formula, case, method, remark, vertical ionisation energy (VIE) [eV], vertical electron affinity EA_v [eV], vertical detachment energy of the anion [eV]
gaseous TeO3, name: tellurium trioxide, CCSD(T)//ωB97X-D3(BJ), not checked against measurements, 12.44, 2.37, 4.48